potassium metavanadate (space group Cm, No. 8) by r²SCAN => density 3.42 g/cm³, energy above competing phases 72 meV/atom, cohesive energy 5.27 eV/atom; vs expt.: KVO3 (orthorhombic, Pbcm): density = 2.9 g/cm³ (directly measured)
Co4PtB3 (space group I4/mcm, No. 140) by r²SCAN => density 10.29 g/cm³, cohesive energy 5.43 eV/atom, states at Fermi level 0.599 per eV per atom
Sc4SeS4 (space group I4/m, No. 87) by r²SCAN => density 3.58 g/cm³, energy above competing phases 15 meV/atom, cohesive energy 5.54 eV/atom, states at Fermi level 0.36 per eV per atom
Ti6Pd16Be7 (space group Fm-3m, No. 225) by DFT-LDA => density 9.07 g/cm³, energy above competing phases 91 meV/atom, states at Fermi level 0.79 per eV per atom
Hg4Cd30Te (space group P1, No. 1) by r²SCAN+rVV10 => density 9.07 g/cm³, energy above competing phases 25 meV/atom, cohesive energy 1.30 eV/atom, states at Fermi level 0.22 per eV per atom
CaCuSb (space group P63/mmc) by r²SCAN => density 5.34 g/cm³, energy above competing phases -59 meV/atom, cohesive energy 3.63 eV/atom, states at Fermi level 0.02 per eV per atom
Ho2MgTe4 (space group Fd-3m, No. 227) by r²SCAN => density 5.90 g/cm³, energy above competing phases 9 meV/atom
KNbTe2 (space group P63/mmc, No. 194) by optB86b-vdW => density 5.79 g/cm³, energy above competing phases 22 meV/atom
HfTaBi (space group P4/nmm) by r²SCAN => density 12.89 g/cm³, energy above competing phases 85 meV/atom, cohesive energy 5.62 eV/atom, states at Fermi level 0.79 per eV per atom
Zr2W3Re (space group P63/mmc, No. 194) by r²SCAN => density 13.96 g/cm³, energy above competing phases 22 meV/atom, cohesive energy 7.35 eV/atom, states at Fermi level 0.53 per eV per atom
Mn15O16 (space group Pmm2, No. 25) by r²SCAN+U => density 5.17 g/cm³, energy above competing phases 41 meV/atom, states at Fermi level 0.22 per eV per atom
Si2P2H7 (space group P-1, No. 2) by r²SCAN => density 1.21 g/cm³, energy above competing phases 56 meV/atom, cohesive energy 2.97 eV/atom
Zr2SiSeS (space group P4/nmm, No. 129) by r²SCAN => density 5.61 g/cm³, energy above competing phases 34 meV/atom, cohesive energy 5.73 eV/atom, states at Fermi level 0.41 per eV per atom
TlSi9 (space group R-3m), no spin by r²SCAN+rVV10 => density 3.58 g/cm³, cohesive energy 4.52 eV/atom, states at Fermi level 0.051 per eV per atom
Ge12Si12O47Te (space group P1, No. 1) by r²SCAN => density 3.55 g/cm³, energy above competing phases 92 meV/atom, cohesive energy 5.57 eV/atom
NaCuAl2Si (space group I4/mmm) by r²SCAN => density 3.22 g/cm³, energy above competing phases 78 meV/atom, cohesive energy 3.47 eV/atom, states at Fermi level 0.16 per eV per atom
CsTi20N24 (space group P-3m1, No. 164) by r²SCAN => density 4.37 g/cm³, energy above competing phases 68 meV/atom, cohesive energy 6.36 eV/atom, states at Fermi level 0.32 per eV per atom
Zn3BeTe4 (space group P63mc, No. 186) by r²SCAN+rVV10 => density 5.58 g/cm³, energy above competing phases 13 meV/atom, cohesive energy 2.87 eV/atom
RbSc22C17 (space group P-1, No. 2) by r²SCAN => density 3.40 g/cm³, energy above competing phases 94 meV/atom, cohesive energy 6.00 eV/atom, states at Fermi level 0.31 per eV per atom
ordered CuIn0.5Al0.5Se1.5S0.5 (space group P1, No. 1) by r²SCAN+rVV10 => density 5.10 g/cm³, energy above competing phases 24 meV/atom, cohesive energy 3.89 eV/atom
Ge2As2O7 (space group P-1, No. 2) by r²SCAN => density 3.86 g/cm³, energy above competing phases 76 meV/atom, cohesive energy 4.53 eV/atom
Ba5Sn2O9 (space group I4/mmm, No. 139) by r²SCAN => density 6.46 g/cm³, energy above competing phases 6 meV/atom, cohesive energy 5.27 eV/atom
W3Ru3C (space group Fd-3m, No. 227) by r²SCAN => density 15.29 g/cm³, energy above competing phases 217 meV/atom, cohesive energy 7.06 eV/atom, states at Fermi level 0.60 per eV per atom
full-Heusler Fe2TaAl by r²SCAN => density 10.52 g/cm³, energy above competing phases -36 meV/atom, cohesive energy 5.51 eV/atom
Hf6IrGa2 (space group I4/mcm, No. 140) by r²SCAN => density 13.29 g/cm³, energy above competing phases 52 meV/atom, cohesive energy 6.19 eV/atom, states at Fermi level 0.66 per eV per atom
CaMg3Be4Si8P16 (space group P1, No. 1) by LAK => density 2.33 g/cm³, energy above competing phases 99 meV/atom
CsCl-type LaZn (space group Pm-3m) by r²SCAN => density 6.42 g/cm³, energy above competing phases -8 meV/atom, cohesive energy 3.03 eV/atom, states at Fermi level 0.98 per eV per atom
Li2Nb3Ga7O2 (space group Pmma, No. 51) by r²SCAN => density 6.94 g/cm³, energy above competing phases 203 meV/atom, cohesive energy 4.25 eV/atom, states at Fermi level 0.31 per eV per atom
Dy2Hf2O7 (space group Fd-3m) by r²SCAN+rVV10 => density 9.32 g/cm³, energy above competing phases 34 meV/atom
Sr4HgAs2S2 (space group I4/mmm, No. 139) by r²SCAN => density 4.60 g/cm³, energy above competing phases 49 meV/atom, cohesive energy 3.77 eV/atom
Mg2RhGe (space group P63/mmc, No. 194) by DFT-LDA => density 5.61 g/cm³, energy above competing phases -28 meV/atom, states at Fermi level 0.27 per eV per atom
NiHf3S6 (space group P31m, No. 157) by r²SCAN => density 6.55 g/cm³, energy above competing phases 2 meV/atom, cohesive energy 5.77 eV/atom